[r²SCAN+rVV10] Cs4Rb3NaBr8 (R-3m): hole eff. mass (ab plane) = 4.1 m_e, hole eff. mass (c direction) = 4.3 m_e
[r²SCAN+rVV10] DyIBr2 (C2/m): m_h* at 3° from [101] = 0.61 m_e, hole effective mass along the b axis = 1.9 m_e, m_h* at 2° from [10−1] = 3.7 m_e
[r²SCAN] G-lanthanum disilicate (P21/c): effective hole mass along a direction tilted 33° from the normal to the b–c plane = 4.2 m_e, hole effective mass along the b axis = 9.0 m_e, m_h at 33° to [001] = 18 m_e
[r²SCAN+rVV10] SrGeAs2 (I-42d): hole eff. mass (ab plane) = 0.49 m_e, hole eff. mass (c direction) = 0.13 m_e
[r²SCAN+rVV10] C5H11NO5S (P-1): m_h* at 12° from [1−10] = 2.1 m_e, m_h* at 11° from [11−1] = 4.1 m_e, m_h* at 4° from [101] = 16 m_e
[r²SCAN+rVV10] Rb2BiUTe4 (P2/m): hole effective mass along the b axis = 1.6 m_e
[r²SCAN+rVV10] Sr2SnSe4 (Ama2): hole effective mass along the b axis = 1.1 m_e, hole mass along the a-axis = 1.7 m_e, hole eff. mass (c direction) = 2.4 m_e
[r²SCAN+rVV10] Zr3SeCl7 (P3m1): hole eff. mass (ab plane) = 6.8 m_e, hole eff. mass (c direction) = 18 m_e